DFT results

Crystal & Space group & Case & Theory & Remark & Result \\
\hline
Ga$_{4}$Se$_{3}$S & R3m & neutral point defect $\mathrm{V_{Ga}}$ (site 3 of 4), supercell of 32 atoms & PBE+D3(BJ) & doubtful: the moment doesn't fit the electron count, so bands are partly filled on this k-mesh & net spin moment of the cell 0.555 μB; largest spin moment on one atom 0.032 μB \\
Sn$_{2}$SSe$_{3}$ & P2/m & point defect $\mathrm{Sb_{Sn}}$ (site 3 of 4), dopant: Sb, 12.5% & DFT (LDA) & doubtful & net spin moment of the cell 0.326 μB; largest spin moment on one atom 0.045 μB \\
SnBiSbTe4 & - & neutral Sn-on-Bi antisite in a sheet, 28-atom cell & DFT-PBE & doubtful: the moment doesn't fit the electron count, so bands are partly filled on this k-mesh & net spin moment of the cell 0.771 μB; largest spin moment on one atom 0.065 μB \\
NaTlSb2Te4 & P-1 & neutral Tl-on-Te antisite (next to 2 Na, 3 Sb and 1 Tl), 32-atom cell & hybrid DFT (HSE06) & doubtful & net spin moment of the cell 1 μB \\
SiGe & Pmma & Ta substituting for Si, 1 in 16 & DFT-PBEsol & - & net spin moment of the cell 0.922 μB; largest spin moment on one atom 0.467 μB \\
spinel ZnIn$_{2}$O$_{4}$ & Fd$\bar{3}$m & neutral point defect $\mathrm{Zn_{In}}$, supercell of 28 atoms & DFT (r2SCAN) & - & net spin moment of the cell 1 μB; largest spin moment on one atom 0.122 μB \\
PbFCl-type CaFCl & - & point defect $\mathrm{Cs_{Ca}}$, 1 out of 8 & DFT-PBEsol & - & net spin moment of the cell 0.999 μB; largest spin moment on one atom 0.186 μB \\
AlIn$_{3}$Se$_{4}$ & - & point defect $\mathrm{Sn_{In}}$ (site 2 of 3) in a sheet, 1 out of 9 & DFT (r2SCAN) & - & net spin moment of the cell 1 μB; largest spin moment on one atom 0.113 μB \\